Ca1 Sb2 Zn1 (I4/mmm, No. 139) by SG4 => elastic constant C44 23.24 GPa, Poisson's ratio (Hill average) 0.254, longitudinal speed of sound in a polycrystal 3.744 km/s, transverse speed of sound in a polycrystal 2.150 km/s, elastic Debye temperature 245.3 K
IrCo8 (I4/mmm), at 8 GPa by r²SCAN => net magnetic moment 1.75 μB/atom
S1 Se7 Ti3 Zr1 (Cm, No. 8) by rev-vdW-DF2 => volume 22.1 Å³/atom
C$_{6}$H$_{28}$N$_{6}$S$_{6}$Sn$_{2}$ (P$\bar{1}$, No. 2) by DD-r²SCANH => theoretical band gap 5.18 eV
Al3 Cu3 Pt1 (R3m, No. 160) by r²SCAN => volume 13.8 Å³/atom
C4 Hf1 Si2 Ti1 (P3m1, No. 156) by r²SCAN-L => mean electron effective mass 0.66 m_e
O6 Pt2 Sr1 (P$\bar{3}$1m, No. 162) by PET-OMat-S (machine-learned potential) => elastic constant C44 35.13 GPa, Poisson's ratio (Hill average) 0.331, longitudinal speed of sound in a polycrystal 4.316 km/s, transverse speed of sound in a polycrystal 2.170 km/s, elastic Debye temperature 296.3 K
orthorhombic CdP$_{2}$ by vdW-DF-cx => mean electron effective mass 0.50 m_e